First-principles data

* ordered LaSe<sub>0.25</sub>S<sub>0.75</sub> (Cmmm): r2SCAN+rVV10 EFG V<sub>zz</sub> (Se) -0.02 ×10²¹ V/m²
* Ca<sub>2</sub>CuRh<sub>3</sub>Sb<sub>4</sub> (P-4m2): r2SCAN ρλ along the worst axis 27.5 ×10⁻¹⁶ Ω m²
* Cs<sub>4</sub>Re<sub>6</sub>Se<sub>13</sub> (C2/c): r2SCAN+rVV10 energy above the convex hull 0.0 meV atom⁻¹, E<sub>coh</sub> 4.54 eV per atom, ρ<sub>calc</sub> 6.94 g/cc, formation energy with SOC -0.770 eV per atom
* Al<sub>2</sub>Ba<sub>3</sub>GeSn (Imm2): r2SCAN (remark: metallic, and in good metals electrons carry most of the heat) Pugh's ductility index (B/G) 1.55, longitudinal speed of sound 3.75 km/s, shear sound velocity 2.21 km/s, average elastic wave velocity v<sub>m</sub> 2.45 km/s, Debye temp. 225 K, minimum lattice thermal conductivity κ<sub>min</sub> 0.43 W/(m K)